First-principles data

| compound | case | functional | remark | result |
|---|---|---|---|---|
| restructured bare β-Si₃N₄(0001) surface | one impact of a neutral 25 eV O atom, incidence ⊥ surface, N 1.78 Å off the incident axis at depth 0.8 Å, Si 0.46 Å off it at depth 1.9 Å, slab T = 0 K, depth from the top host atom (+ below, − above) | r2SCAN molecular dynamics | one trajectory, not a mean | net potential-energy increase ΔE_p after 0.5 fs -0.18 eV; net potential-energy increase ΔE_p after 4.1 fs -0.38 eV; net potential-energy increase ΔE_p after 7.7 fs -0.37 eV; net potential-energy increase ΔE_p after 11.3 fs -0.12 eV; net potential-energy increase ΔE_p after 15.6 fs 15.09 eV; net potential-energy increase ΔE_p after 16.2 fs 16.22 eV |
| initially bare Ru(10-10), then modified (added O: 13.1 per nm²) | recoil ejection of O from the surface, kick along the outward normal to the O atom, which has 2 O-Ru bonds to the surface and is outermost, 0.92 nm² cell at 0 K, one trajectory after a recoil of 5.101 eV | r2SCAN molecular dynamics | - | net potential-energy increase ΔE_p after 7.35 fs 1.89 eV; net potential-energy increase ΔE_p after 17.44 fs 3.44 eV; net potential-energy increase ΔE_p after 32.83 fs 4.35 eV; net potential-energy increase ΔE_p after 53.83 fs 4.66 eV |
| (101) face of low-cristobalite SiO₂ carrying 4.9 Cl atoms per nm² | one impact of a neutral 25 eV Ar atom, normal incidence, impact parameters 1.52 Å to Cl (1.5 Å above the surface) and 1.48 Å to Si (0.5 Å below), slab at 0 K, depth measured from the topmost host atom, positive inward | r2SCAN molecular dynamics | one trajectory, not a mean | net potential-energy increase ΔE_p after 34 fs 4.83 eV; net potential-energy increase ΔE_p after 42 fs 3.36 eV; net potential-energy increase ΔE_p after 58.5 fs 7.96 eV; net potential-energy increase ΔE_p after 83.8 fs 12.99 eV; net potential-energy increase ΔE_p after 115.4 fs 15.15 eV; net potential-energy increase ΔE_p after 198.5 fs 12.04 eV |
| Mo(110), with half a layer of O in threefold hollows (2×1), then modified (added F: 7.2 per nm²) | recoil ejection of F from the surface, individual trajectory of fluorine recoiling perpendicularly outward from 0.02 Å below the slab's highest atom, initial kinetic energy 5.287 eV, 3 F–Mo bonds to the surface, 0 K, 1.12 nm² cell | r2SCAN molecular dynamics | - | net potential-energy increase ΔE_p after 7.6 fs 1.02 eV; net potential-energy increase ΔE_p after 16.56 fs 2.46 eV; net potential-energy increase ΔE_p after 25.85 fs 3.37 eV; net potential-energy increase ΔE_p after 39.94 fs 3.95 eV; net potential-energy increase ΔE_p after 56.84 fs 4.20 eV |
| initially clean Si(100)-p(2×2) buckled-dimer surface with F at a coverage of 13.5 × 10¹⁴ cm⁻² | one impact of a neutral 25 eV H atom, normally incident, aim offset 0.1 Å from the highest Si atom, line passing F (0.8 Å above the top) at 1.30 Å and F (0.6 Å above the top) at 1.50 Å, slab 0 K, depth origin at the host's highest atom, increasing downward, negative above | r2SCAN molecular dynamics | the pseudopotentials make the closest collision's repulsion too low; one trajectory, not a mean | net potential-energy increase ΔE_p after 0.1 fs -0.02 eV; net potential-energy increase ΔE_p after 1 fs 0.01 eV; net potential-energy increase ΔE_p after 2 fs 0.29 eV; net potential-energy increase ΔE_p after 2.9 fs 1.55 eV; net potential-energy increase ΔE_p after 4 fs 15.80 eV; net potential-energy increase ΔE_p after 4.5 fs 24.22 eV |
| GaN (0001) bearing three Cl atoms for each four Ga atoms of the top layer | one impact of a neutral 50 eV Ar atom, θ = 0°, impact point 0.1 Å from the topmost atom, Cl, trajectory 0.13 Å from Cl sitting 2.1 Å above the top and 0.40 Å from top-level Ga, T = 0 K, depth measured downward from the host's top atom, negative above it | r2SCAN molecular dynamics | one trajectory, not a mean | net potential-energy increase ΔE_p after 0.8 fs -0.02 eV; net potential-energy increase ΔE_p after 5 fs 0.07 eV; net potential-energy increase ΔE_p after 9.2 fs 1.14 eV; net potential-energy increase ΔE_p after 13.5 fs 8.00 eV; net potential-energy increase ΔE_p after 18.8 fs 26.23 eV; net potential-energy increase ΔE_p after 20.1 fs 25.32 eV |
| bare W(110) | one impact of a neutral 25 eV H atom, incident along the normal, on a line that passes 0.87 Å from W at the top and 0.84 Å from W 2.1 Å below the top, slab at 0 K, depths below the host's highest atom, negative above it | r2SCAN molecular dynamics | one trajectory, not a mean; leaves out the loss to the electrons, which may be larger | net potential-energy increase ΔE_p after 5.6 fs -0.90 eV; net potential-energy increase ΔE_p after 6.5 fs -0.75 eV; net potential-energy increase ΔE_p after 18.3 fs 1.13 eV; net potential-energy increase ΔE_p after 31.6 fs 2.40 eV; net potential-energy increase ΔE_p after 37.7 fs 20.91 eV; net potential-energy increase ΔE_p after 43.8 fs 2.93 eV |
| bare β-Mo2N(001) | recoil ejection of N from the surface, kick along the outward normal to the N atom, which has 5 N-Mo bonds to the surface and is outermost, 1.44 nm² cell at 0 K, one trajectory after a recoil of 8.748 eV | r2SCAN molecular dynamics | - | net potential-energy increase ΔE_p after 5 fs 1.02 eV; net potential-energy increase ΔE_p after 10.57 fs 3.18 eV; net potential-energy increase ΔE_p after 16.21 fs 5.24 eV; net potential-energy increase ΔE_p after 25.56 fs 7.00 eV; net potential-energy increase ΔE_p after 39.62 fs 7.83 eV; net potential-energy increase ΔE_p after 56.46 fs 8.09 eV |